Task: estimate the r2SCAN-L result for Hg2CdMgS4 (space group #156).
Answer: mean electron mass 0.10 electron masses

Q: What does MN15-L give for InCaO2Br (space group #12)?
A: The theoretical band gap is 3.4 eV.

Task: estimate the r2SCAN-L result for NbTaN (space group #129).
Answer: density of states within about 0.2 eV of the Fermi level 0.575 states/eV per atom

Task: estimate the r2SCAN result for CuSi (space group #71).
Answer: density of states within about 0.2 eV of the Fermi level 0.242 states/eV per atom and mean Fermi velocity 8.613 10⁵ m/s